## Rh(CH3C(O)CHC(CH2)O)(C2H4)2 on Rh(211)
rev-vdW-DF2 results
shortest bond from adsorbate Rh to surface Rh: 2.60 Å
shortest bond from adsorbate C to surface Rh: 2.10 Å
shortest bond from adsorbate H to surface Rh: 1.89 Å
shortest bond from adsorbate O to surface Rh: 2.01 Å
longest Rh-C bond length within the adsorbate: 2.13 Å
longest C-C bond length within the adsorbate: 1.51 Å